Calculated properties

Calculations on the open ledge with line direction [1-100] on the (0001)-oriented surface of Ti (P6_3/mmc, #194) (non-reconstructed (11-27) vicinal with single-height steps separating terraces of width 5.1 Å, per-step average over the alternating pair) with LDA on rescaled PBEsol geometries (remark: such dipoles came out smaller than the few measured ones) yield an electric dipole moment of one repeat length of step (positive for work function change ΔΦ < 0) of 0.630 D.

With r²SCAN+rVV10 on rescaled PBEsol geometries, we obtain for the step along [1-12] on the (110) surface of Rh (Fm-3m) (unreconstructed, one layer high, from the vicinal (7 5 -1) surface with terraces 6.5 Å wide) (remark: run without spin, though a magnetic state lies lower; rough, as it depends on the slab's thickness; such dipoles came out smaller than the few measured ones) an electric dipole moment of one repeat length of step (positive for work function change ΔΦ < 0) of -0.030 D.

Calculations on the close-packed B-type step (triangular microfacet) on the (111) surface of Ni (Fm-3m, #225) (no reconstruction, monolayer-high, from the (331) vicinal surface with 5.0 Å wide terraces) with RPBE on rescaled PBEsol geometries (remark: such dipoles came out smaller than the few measured ones) yield an electric dipole moment of one repeat length of step (positive for work function change ΔΦ < 0) of 0.145 D.

Calculations on the step running along the [011] direction on the (100) facet of Pt (Fm-3m, #225) (no reconstruction, monolayer-high, from the (7 -1 1) vicinal surface with 9.7 Å wide terraces) with DFT (PBEsol) (remark: such dipoles came out smaller than the few measured ones) yield an electric dipole moment of one repeat length of step (positive for work function change ΔΦ < 0) of 0.051 D.